DFT results

| Crystal | Space group | Method | Mixing energy relative to Sc3Fe2Cu and Zr3Fe2Cu in the P4/mmm structure [meV per atom] |
|---|---|---|---|
| Zr2ScFe2Cu intermetallic | #107 | DFT-PBEsol | -19.21 |